Simulation summary

formula; case; method; remark; distance from the projectile to its nearest atom (at 23.6 fs) [Å]; distance from the projectile to its nearest atom (at 31 fs) [Å]; distance from the projectile to its nearest atom (at 148.6 fs) [Å]; distance from the projectile to its nearest atom (at 249.8 fs) [Å]; distance from the projectile to its nearest atom (at 311.4 fs) [Å]; distance from the projectile to its nearest atom (at 390.6 fs) [Å]
Si(111) fully capped with H on top Si sites, 5.2 nm⁻² of which have been exchanged for Cl; one impact of a neutral 50 eV Ar atom, 0° incidence (along the normal), aimed 0.1 Å from the top Si atom, passing an H 1.5 Å above the top at 0.10 Å and an Si at the top at 0.10 Å, slab temperature 0 K, depths from the uppermost host atom, positive into the slab; r2SCAN molecular dynamics; one trajectory, not a mean; 1.69; 1.74; 2.77; 2.86; 3.49; 4.02